Compound, Space group, Case, Theory, Remark, Fermi-contact hyperfine coupling a for silicon-29 [MHz], ²⁹Si anisotropic HFCC A_aniso (A∥ = A_iso + 2A_aniso) [MHz]
4H-SiC, P63mc, "Cl on C's site next to Ga on Si's site, 4H polytype, charge -1, spin 1/2, on the hexagonal site of C and the hexagonal site of Si, about C1 symmetry, nucleus: Si with 4 C at 1.89 Å and 1 Si at 2.63 Å, 2.63 Å from the atom with the most spin", r2SCAN on HSE06 geometries, "rough, as it's sensitive to the k-mesh; the isotropic part lacks core polarization", -17.8, -1.33
diamond cubic silicon, Fd-3m, "Au–Mn complex (Au(Si)–Mn(i)), charge -1, spin 5/2, about C3v symmetry, nucleus: Si with 4 Si at 2.36 to 2.44 Å and 1 Mn at 2.73 Å, 2.73 Å from the atom with the most spin, mean of 3 alike", r2SCAN on HSE06 geometries, sensitive to the k-mesh; the isotropic part lacks core polarization, -2.05, -1.26